First-principles data

formula  case  theory  remark  result  expt.
BaTiO3/BaSnO3 heterostructure (substrate: Sr0.5Pb0.5Zr0.5Hf0.5O3(001))  -  a dielectric-dependent hybrid+SOC  -  valence band lineup (BaTiO3 measured from BaSnO3) 0.869 eV; calculated energy gap of BaTiO3 3.008 eV; calculated energy gap of BaSnO3 3.133 eV  -
Al-doped TiSi(010)/Si(110) interface (Al on Si site)  0.8×10¹⁴/cm²  r2SCAN meta-GGA  an idealized interface; this method failed its lab check  change in n-type Schottky barrier height (doped − undoped) 0.07 eV  -
β-(Al0.75In0.25)2O3/β-AlGaO3 heterostructure (substrate: β-Ga2O3(010))  -  a dielectric-dependent hybrid+SOC  this method failed a lab check: barrier for holes  valence band lineup (β-(Al0.75In0.25)2O3 measured from β-AlGaO3) -0.233 eV  -
Os(0001)/polar orthorhombic hafnia-structured ZrO2(100)  -  r2SCAN+rVV10 with HSE06 band edges  -  n-type SBH 1.98 eV  -
R-3m Sr3P2O8(0001)/Pnma YScO3(110) junction  -  r2SCAN+rVV10  -  ideal work of separation (W_sep) 1.52 J/m2; shortest nearest-neighbour distance across the interface 2.34 Å; interface dipole Δ -1.91 eV  -
Ti3Ga/H-terminated diamond(111) interface  -  r2SCAN meta-GGA  -  energy per unit interface area 0.80 J/m2  -
Ta2AlC/6H-SiC(000-1) interface  -  r2SCAN with HSE06 band edges  this method failed its lab check  n-type SBH 0.10 eV; p-type SBH 2.81 eV  -
P21/m Zn3Mo2O9(101)/R-3m SrZrN2(10-14) junction  -  r2SCAN+rVV10  -  ideal work of separation (W_sep) 1.18 J/m2; shortest nearest-neighbour distance across the interface 1.85 Å; interface dipole Δ 1.35 eV  -
I4/mcm CuAl2(101) on Fm-3m BaS(100)  -  r2SCAN+rVV10 with HSE06 band edges  this method failed a lab check: a barrier's change between two metals on one substrate  n-type SBH 0.36 eV; p-type SBH 2.71 eV  -
InAlAs (In content 37.5%)/AlAsSb (Sb content 50%) heterostructure (substrate: InP(110))  -  HSE06+SOC  -  conduction band lineup (AlAs0.5Sb0.5 measured from In0.375Al0.625As) 0.236 eV; valence band lineup (In0.375Al0.625As measured from AlAs0.5Sb0.5) -0.274 eV; calculated energy gap of In0.375Al0.625As 1.559 eV; calculated energy gap of AlAs0.5Sb0.5 1.520 eV  -
Pbcn V2C(010) on P63mc ZnO(10-10)  -  r2SCAN+rVV10 with HSE06 band edges  this method failed a lab check: a barrier's change between two metals on one substrate  n-type SBH -0.19 eV; p-type SBH 2.71 eV  -
interface between crystalline Tc3Ru and amorphous ZrO2, with 7 O/nm² at the interface  -  r2SCAN meta-GGA  a learned potential made the glass  vacuum work function of the separated metal slab 5.940 eV; unrelaxed work of adhesion 2.137 J/m2  -
abrupt SiO2/Si(001) interface containing interstitial fluorine  1.69×10¹⁴/cm²  HSE06 hybrid DFT  another sort of site lies lower; includes band bending; an idealized interface; this method failed its lab check  electron potential energy step due to the dopant, SiO2 side minus Si side 0.35 eV  -
P6322 Ni3N(10-11)/F-43m AlSb(110) junction  -  r2SCAN+rVV10  -  shortest nearest-neighbour distance across the interface 2.34 Å; interface dipole Δ 0.11 eV  -
Pca21 ZrO2(100)/R-3c Ga2O3(01-12) junction  -  r2SCAN+rVV10  -  ideal work of separation (W_sep) 2.44 J/m2; shortest nearest-neighbour distance across the interface 1.92 Å; interface dipole Δ -0.03 eV  -
ScRh3/Si(110) interface  -  r2SCAN meta-GGA  -  energy per unit interface area -1.76 J/m2  -
Fm-3m SnTe(100)/Pm-3m BaZrO3(100) junction  -  r2SCAN+rVV10  -  ideal work of separation (W_sep) 0.62 J/m2; shortest nearest-neighbour distance across the interface 2.18 Å; interface dipole Δ 1.17 eV  -
interface between Ta3In and amorphous SiO2  -  r2SCAN with HSE06 band edges  a learned potential made the glass; doubtful  p-type SBH 5.142 eV  -
P4/nmm WO3(001) contacted by I4/mcm Mo2B(001)  -  r2SCAN+rVV10 with HSE06 band edges  this method failed a lab check: a barrier's change between two metals on one substrate  n-type SBH -0.84 eV; p-type SBH 2.50 eV  -
amorphous Si0.8La0.2O1.63N0.18 gate dielectric on GaN  -  r2SCAN meta-GGA  a learned potential made the glass  volumetric mass density of the gate dielectric 3.183 g/cm³; high-frequency dielectric constant of the insulator 2.675  -
F-43m AlP(110)/R-3c AlF3(10-14) junction  -  r2SCAN+rVV10  -  ideal work of separation (W_sep) 1.03 J/m2; shortest nearest-neighbour distance across the interface 1.80 Å; interface dipole Δ -1.40 eV  -
Pm-3m NdCd(111)/C2/c ZnSiO3(100) junction  -  r2SCAN+rVV10  -  shortest nearest-neighbour distance across the interface 2.41 Å; interface dipole Δ -0.08 eV  -
GaSe/PdSe2 van der Waals heterostructure  -  r2SCAN+rVV10  -  binding energy E_b 13.09 meV/Å^2; d_int 3.367 Å; interface dipole Δ -0.099 eV  -
NiAl/4H-SiC(000-1) interface  -  r2SCAN with HSE06 band edges  this method failed its lab check  n-type SBH 1.28 eV; p-type SBH 1.86 eV  NiAl on SiC (6H): Schottky barrier for holes 1.37 eV (p-type, I-V)